Calculated properties

formula & space group & functional & result \\
\hline
TmPt$_2$B & P6$_2$22, No. 180 & r2SCAN & interband ε$_2$ at 0.5 eV 34; interband ε$_2$ at 0.75 eV 35; interband ε$_2$ at 1 eV 42; interband ε$_2$ at 1.25 eV 31; interband ε$_2$ at 1.5 eV 28; interband ε$_2$ at 2 eV 18 \\
Ag$_5$Se & P$\bar{6}$2m, No. 189 & r2SCAN & interband ε$_2$ at 3 eV 11; interband ε$_2$ at 5 eV 6.4 \\
CaSc$_4$Zn$_5$ & P4/mmm, No. 123 & r2SCAN & interband ε$_2$ at 3 eV 11; interband ε$_2$ at 5 eV 6.2 \\
BaZn$_2$Al$_3$ & P6/mmm, No. 191 & r2SCAN & interband ε$_2$ at 0.5 eV 67; interband ε$_2$ at 0.75 eV 52; interband ε$_2$ at 1 eV 33; interband ε$_2$ at 1.25 eV 22; interband ε$_2$ at 1.5 eV 22; interband ε$_2$ at 2 eV 30 \\
BaMg$_{12}$Au$_6$ & R$\bar{3}$m, No. 166 & r2SCAN & interband ε$_2$ at 0.5 eV 108; interband ε$_2$ at 0.75 eV 52; interband ε$_2$ at 1 eV 46; interband ε$_2$ at 1.25 eV 38; interband ε$_2$ at 1.5 eV 22; interband ε$_2$ at 2 eV 17 \\
Y2RhSb & Amm2 & r2SCAN & interband ε$_2$ at 3 eV 12; interband ε$_2$ at 5 eV 9.8 \\
VWMoRu & F$\bar{4}$3m, No. 216 & r2SCAN & interband ε$_2$ at 3 eV 31; interband ε$_2$ at 5 eV 17 \\
Ti$_4$CuSi$_4$ & C2/m, No. 12 & r2SCAN & interband ε$_2$ at 3 eV 12; interband ε$_2$ at 5 eV 12 \\
MgPdIn & Pnma, No. 62 & r2SCAN & interband ε$_2$ at 3 eV 11; interband ε$_2$ at 5 eV 4.5 \\
CuAu$_6$Al$_2$ & Fmmm, No. 69 & r2SCAN & interband ε$_2$ at 3 eV 8.2; interband ε$_2$ at 5 eV 4.9 \\
corundum-type Tl$_2$O$_3$ & - & r2SCAN & interband ε$_2$ at 0.5 eV 1.6; interband ε$_2$ at 0.75 eV 1.9; interband ε$_2$ at 1 eV 2.7; interband ε$_2$ at 1.25 eV 3.1; interband ε$_2$ at 1.5 eV 3.0; interband ε$_2$ at 2 eV 3.0 \\
ordered NiGe$_{0.25}$Si$_{0.75}$ & P2$_1$/m, No. 11 & r2SCAN & interband ε$_2$ at 0.5 eV 19; interband ε$_2$ at 0.75 eV 17; interband ε$_2$ at 1 eV 13; interband ε$_2$ at 1.25 eV 13; interband ε$_2$ at 1.5 eV 17; interband ε$_2$ at 2 eV 22 \\
LaCu$_2$In$_5$ & Immm, No. 71 & r2SCAN & interband ε$_2$ at 0.5 eV 71; interband ε$_2$ at 0.75 eV 60; interband ε$_2$ at 1 eV 50; interband ε$_2$ at 1.25 eV 48; interband ε$_2$ at 1.5 eV 38; interband ε$_2$ at 2 eV 31 \\
Nd$_3$Se$_4$ & I$\bar{4}$3d, No. 220 & r2SCAN+rVV10 & interband ε$_2$ at 3 eV 6.1; interband ε$_2$ at 5 eV 10 \\
Ba$_2$MgAu$_4$Al$_3$ & P$\bar{4}$m2, No. 115 & r2SCAN & interband ε$_2$ at 0.5 eV 76; interband ε$_2$ at 0.75 eV 42; interband ε$_2$ at 1 eV 34; interband ε$_2$ at 1.25 eV 30; interband ε$_2$ at 1.5 eV 26; interband ε$_2$ at 2 eV 16 \\
AgZn$_5$Al & C2/c, No. 15 & r2SCAN & interband ε$_2$ at 0.5 eV 79; interband ε$_2$ at 0.75 eV 57; interband ε$_2$ at 1 eV 50; interband ε$_2$ at 1.25 eV 51; interband ε$_2$ at 1.5 eV 48; interband ε$_2$ at 2 eV 40 \\